* cristobalite-like GeSe2 (I-42d, tetragonal), selenium-site phosphorus (P_Se): r²SCAN+rVV10 Bader charge on P for defect charge state q = +1 -0.11 e, Bader charge on P for defect charge state q = 0 -0.26 e, Bader charge on P for defect charge state q = -1 -0.49 e
* rhombohedral Pb2ZrTiO6 (R3m, rhombohedral), interstitial phosphorus (P_i): r2SCAN (remark: the guest may have taken a host atom's site) Bader charge on P for defect charge state q = -3 -1.14 e
* monoclinic HfZrO4 (P21, monoclinic), zirconium-site phosphorus (P_Zr), ordered alloy: r2SCAN Bader charge on P for defect charge state q = +1 3.83 e, Bader charge on P for defect charge state q = -1 2.30 e